Crystal  System  Functional  Remark  Q_Bader of W (ground state) [e]  Final-state Bader charge of W, including the core-hole charge [e]  Full span of initial-state W 4f7/2 XPS shifts within the set of like atoms (highest − lowest) [eV]
clean W(110) surface  surface W atom (bonded to 10 W, and to C and Al of the adsorbate; 0.1 Å above the adsorbate-free surface's top heavy atom; one of 2 alike) beside intact adsorbed AlEt3, adsorbate coverage of 0.88 per nm²  r²SCAN on r²SCAN+rVV10 geometries  at best metastable, as a reacted form is lower  -0.08  -0.70  0.13